vdW-DF-cx gives the LaRuIn (10-10) surface in No. 189 (film thickness 19.3 Å) (remark: doubtful: it includes the strain energy of another functional's geometry) a surface energy of 1.5 J/m2.
PET-OMat-S (machine-learned potential) gives HfTa2WC4 in No. 160 an energy of formation of -0.6 eV/atom.
hybrid DFT (HSE06) gives Pb substituting for In in Ba2In2O5 in C2/m (1 in 8) a substitution energy of 2.3 eV.
DFT (PBEsol) gives Bi substituting for Si (next to 2 Co, 2 Ni and 1 Si) in Hf2CoNi3Si4 in P-4m2 (12.5% Bi) a density of states within about 0.4 eV of the Fermi level of 0.573 states/eV per atom, a spin polarisation near the Fermi level of -1.79 %, a net spin moment of the cell of 1.556 μB and a largest spin moment on one atom of 0.548 μB.
PET-OMat-S (machine-learned potential) predicts that Ta2WMn in No. 225 has a shear modulus (Hill average) of 87.90 GPa, a Young's modulus (Hill average) of 234.9 GPa, an elastic constant C11 of 376.7 GPa, an elastic constant C12 of 170.8 GPa, an elastic constant C44 of 79.09 GPa and a Poisson's ratio (Hill average) of 0.337.
DFT (r2SCAN) predicts that K2AgCuTe2 in No. 187 has a lattice constant a of 4.637 Å and a lattice constant c of 9.812 Å.
DFT (PBEsol) predicts that Mg2Fe3P in R-3m (remark: not the ground state) has an energy of formation of -0.2 eV/atom.
BEEF-vdW gives the MgRuO4 (0 0 1) surface in No. 13 (film thickness 5.0 Å) (remark: doubtful: it includes the strain energy of another functional's geometry) a surface energy of 0.9 J/m2.